MgIn2SiO6 (#148), on the lattice of MgY2SiO6; MACE-MPA-0 (machine-learned potential); shear modulus (Hill average): 81.35 GPa; Young's modulus (Hill average): 205.9 GPa; elastic constant C11: 299.7 GPa; elastic constant C12: 116.8 GPa; elastic constant C13: 57.68 GPa; elastic constant C33: 266.9 GPa
Zr2Nb2CN (#156); MS1; energy of formation: -0.78 eV/atom
Zr3Co2Cu (#123), -0.5% biaxial strain in the (001) plane; r2SCAN; density of states within about 0.2 eV of the Fermi level: 0.966 states/eV per atom; energy relative to the unstrained cell: 0.692 meV/atom; mean in-plane stress, positive in tension: -0.953 GPa
Ni2In3 (#164), -1.2% uniaxial strain along [0001]; r2SCAN; density of states within about 0.2 eV of the Fermi level: 0.322 states/eV per atom; uniaxial stress, positive in tension: -2.192 GPa